Computed values

r2SCAN ΔSCF on r2SCAN+rVV10 geometries predicts that a surface N atom (bonded to 2 H, N and Al; donating 2 H bonds to N; level with the adsorbate-free surface's top heavy atom) beside reacted F2 (split into HF (with H from the slab, with no bond to the surface) and F (on Al)) on AlN(0001) with NH2 (θ = 3/4) and NH3 (θ = 1/4) coadsorbed on separate top-layer Al atoms (adsorbed at an areal density of 1.00/nm²) (remark: its lab check passed, but had no case like this; the slab has an unscreened polarization field; other products may be lower) has a final-state (screening) part of the N 1s shift (relative to the substrate's own line) of 0.97 eV.